Simulation summary

CdCu2Se3SnTe (No. 1), Nb replacing Sn, 1/5 substitution by vdW-DF2 (remark: doubtful: the moment doesn't fit the electron count, so bands are partly filled on this k-mesh) -> total magnetization of the cell 0.741 μB, largest on-site spin moment 0.562 μB
Pd3Mg (Fmmm) by LDA -> cell volume per atom 14.5 Å³ per atom
AgCs2F6Lu(110) slab (No. 225), 12.9 Å thin film by N12-SX -> VBM depth below vacuum 6.62 eV
CdHg2STe2 (No. 44) by Stillinger-Weber (force field) -> cell volume per atom 30.6 Å³ per atom
AlAsSSi (No. 156), atomically thin sheet, layer count 1 by MS-PBEl (remark: doubtful) -> VBM depth below vacuum 5.87 eV
Cd4HgSe8Zn3 (No. 156) by r²SCAN -> a 4.201 angstrom, unit-cell parameter c 27.84 angstrom
Cu2HgSnTe4 (I-42m), Cd substituting for Sn, 1 in 4 by r²SCAN -> a 6.216 angstrom, unit-cell parameter c 12.46 angstrom, mean dopant–neighbour distance over the 4 closest atoms 2.800 angstrom, change in average atomic volume -0.665 %
Pt3Se4Te2 (No. 8), atomically thin sheet, N = 2 layers by r2SCAN+D3(BJ)-ATM -> cleavage energy E_cl 0.40 J/m²
B3N2P (No. 63) by LDA (remark: doubtful: it includes the strain energy of another functional's geometry) -> ΔH_mix relative to BN (P63/mmc) and BP (P63/mmc) 259.2 meV atom⁻¹
Cu5S7Si2 (No. 1), Cd replacing Cu (site 3 of 3), 1/10 substitution by MS-PBEl (remark: doubtful: it includes the strain energy of another functional's geometry) -> substitutional energy -0.49 eV
α-titanium(10-11) slab, 19.8 Å thin film by r²SCAN -> mean nearest-neighbour distance 2.842 angstrom, height difference between the highest and lowest nuclei in the film 18.03 angstrom, shortest nearest-neighbor distance 2.801 angstrom
CdCl3FRb2 (No. 71) by PET-MAD-S 1.6 (machine-learned potential) -> bulk modulus K 27 GPa
Br3LiSn(11-20) slab (No. 161), 10.8 Å thin film by rev-vdW-DF2 (remark: doubtful: it includes the strain energy of another functional's geometry) -> surface formation energy 0.27 J/m²
AgPd2Te4 (No. 141) by r²SCAN -> a 8.110 angstrom, unit-cell parameter c 11.47 angstrom
pyrite-type GeN2(110) slab, 5.0 Å thin film by LDA (remark: doubtful: it includes the strain energy of another functional's geometry) -> surface formation energy 2.65 J/m²
As2CdCuLa (No. 156), neutral Cd antisite on the Cu site, pure-element reservoirs, 45-atom supercell by HSE06 (remark: doubtful: it includes the strain energy of another functional's geometry) -> ΔE_f 0.48 eV
ScGa4AlN6 (P3m1) by HSE06 -> a 3.218 angstrom, unit-cell parameter c 15.66 angstrom
CuLaMgZn(110) slab (No. 216), 9.7 Å thin film by PBEsol -> surface formation energy 1.03 J/m²
AgNaO (No. 67), Co replacing Ag, 1/8 substitution by r2SCAN+rVV10 -> substitutional energy -0.27 eV
GeHf3 (No. 1), neutral Hf vacancy defect (next to 3 Ge and 10 Hf), 32-atom host supercell by r2SCAN-L -> density of states N(E) averaged over approximately E_F ± 0.4 eV 0.880 states/eV per atom
AsMgPSi (No. 9) by r²SCAN -> effective mass of electrons 0.35 m_0
Mg2Se3TeZn2 (No. 8) by LDA -> theoretical largest gap near E_F 1.215 eV, theoretical occupied-unoccupied gap 1.215 eV
CuO4RhZn (No. 74), neutral Cu vacancy defect, pure-element reservoirs, 28-atom supercell by MACE-MPA-0 (machine-learned potential) -> ΔE_f 1.72 eV
CN5O2Rb (No. 1) by HSE06 -> a 5.372 angstrom, unit-cell parameter b 6.590 angstrom, unit-cell parameter c 9.018 angstrom